Sr16Ge7WO32 (P1) / r2SCANh / calculated band-gap energy 2.69 eV
AgPtPS2 (Cmc21) / HSE06 / average volume per atom 18.3 Å3/atom
C15 YFe2(111) surface (Fd-3m) / RPBE / *COOH adsorption energy ΔE from RPBE -2.08 eV / *HCOO adsorption energy ΔE from RPBE -3.02 eV / E_ads(COOH) − E_ads(HCOO) (RPBE) 0.94 eV
TaMo (Pm-3m) / r2SCAN / weighted surface energy of the Wulff shape 3.02 J m-2 / degree of flatness of the equilibrium particle shape 1 / elongation of the crystal's equilibrium form 1 / equilibrium crystal shape (ECS) sphericity Ψ 0.96 / formation energy of a 5-nanometer particle 0.194 eV atom⁻¹
Ta5NbC6 (C2/m) / r2SCAN / ħω_p (minimum over directions) 7.01 eV / highest Drude plasma frequency along any direction 7.26 eV / intraband plasma frequency for a-axis polarisation 7.22 eV / ω_p,b 7.08 eV / c-axis plasma frequency 7.12 eV / rms electron velocity at the Fermi level 8.69 10⁵ m/s
Y5Co2Au (I4/mcm) / r2SCAN / average volume per atom 23.9 Å3/atom
Ra4In6O13 (Iba2) / HSE06 / smallest HSE06 direct gap between the first and second conduction bands near the band edge (up to 5 eV) 1.73 eV
nickel metasilicate (NiSiO3) (R-3) / r2SCAN+U+rVV10 / calculated E_g (direct) 4.17 eV
barium zirconium borate (BaZr(BO3)2) (R-3c) / r2SCAN / crystal density 4.37 g cm⁻³ / signed distance to the hull of all other phases (positive above) -24 meV atom⁻¹ / cohesive energy (E_coh) 6.89 eV atom⁻¹
Ti2AsTe2 (R-3m), (0001) surface / PBEsol / surface energy per unit area 0.09 J m-2
dimagnesium tricarbide (Mg2C3) (Pnnm) / the study of doping limits (r2SCAN, against HSE06's band edges) / n-type doping limit below the CBM -0.35 eV / p-type pinning level E_pin − E_VBM 0.44 eV / larger of the n-type and p-type doping limits 0.44 eV
Ca2BiVO6 (Cmc21) / r2SCAN / formation enthalpy -2.70 eV atom⁻¹
TiTa4W3(010) surface (Pmmm) / r2SCAN / surface energy per unit area 2.88 J m-2
Pd3Au4 (Immm) / r2SCAN+rVV10 / compression modulus 181 GPa
Ti8C2N (C2/m), dilute Mg impurity / r2SCAN / enthalpy of solution of Mg 1.54 eV / solution energy of Mg at the solubility limit 1.54 eV / relaxation volume of the Mg solute 1.8 Å^3
ZnBeSi2N4 (I-4) / HSE06+D3 / calculated E_g (direct) 4.98 eV / crystal density 4.28 g cm⁻³ / signed distance to the hull of all other phases (positive above) 57 meV atom⁻¹
bismuth magnesium titanate (Bi2MgTiO6) (Pc) / r2SCAN+rVV10 / self-trapping energy E_ST of a hole 0.27 eV / single-particle level of the hole polaron measured from the VBM 0.95 eV
BaYb2CoO5 (Pnma) / r2SCAN+U / crystal density 8.59 g cm⁻³ / signed distance to the hull of all other phases (positive above) -13 meV atom⁻¹
BiTeO4 (Cc) / DD-r2SCANH with spin-orbit coupling / calculated band-gap energy 4.23 eV
SmIr3B2 (P6/mmm), (10-11) surface / r2SCAN / r²SCAN adsorption energy of H2O -1.04 eV / r²SCAN adsorption energy of NH3 -1.25 eV / r2SCAN adsorption energy difference (H2O minus NH3) 0.213 eV
CdZn4Te5 (P3m1), Ag on Cd's site / r2SCAN+rVV10, against HSE06's band edges (remark: with a trapped carrier that spread in a larger cell) / E_A − E_V 0.56 eV / ionization energy of the deepest defect level, measured from the nearer band edge 0.56 eV
Ge4Te3S (P2/c) / r2SCANh / total magnetic moment per atom 0.00 μB per atom
Mg(NO3)2 (Pa-3) / HSE06 / formation enthalpy -0.87 eV atom⁻¹; vs experiment: formation enthalpy -790.7 kJ/mol (298 K)
lanthanum magnesium titanate (La2MgTiO6) (P21/c) / HSE06 / high-frequency dielectric constant 4.46 / lowest optical phonon frequency ω_opt(Γ) 88 cm⁻¹ / wavenumber of the highest vibrational mode at the Brillouin zone center with TO–LO splitting 721 cm⁻¹
FeCoB (Fmmm) / r2SCAN / modulus of elasticity in shear 148 GPa / Young's modulus E 374 GPa
Ba4Nb14O23 (Cmmm) / r2SCAN / elongation of the crystal's equilibrium form 1.22 / degree of flatness of the equilibrium particle shape 1.26 / area fraction of the dominant facet family in the Wulff shape 26.7 % / weighted surface energy of the Wulff shape 1.21 J m-2 / formation energy of a 5-nanometer particle -2.609 eV atom⁻¹ / equilibrium crystal shape (ECS) sphericity Ψ 0.86
HoGaO3 (Pnma), (121) surface / PBEsol (remark: 4f levels left out) / ionization potential (IP) 6.41 eV
tetrafluorobenzoquinone (C6O2F4) (P21/c), point defect Te_C / the study of a defect in HSE06 (with r2SCAN+rVV10's lattice and size correction) / E_C − E_D (HSE06) 1.54 eV / min(E_T − E_V, E_C − E_T) for the deepest defect level in HSE06 1.29 eV
NbWSi (Pnma), (210) surface / r2SCAN / surface energy per unit area 2.17 J m-2
Fe3Ir13 (Im-3m), elements: metals / r2SCAN / lowest energy change on exchanging the positions of two dissimilar atoms -0.18 eV
Yb5Si3(001) surface (I4/mcm) / r2SCAN / surface energy per unit area 1.06 J m-2
Zr5Ge2Sb2 (Cmcm) / r2SCAN / compression modulus 124 GPa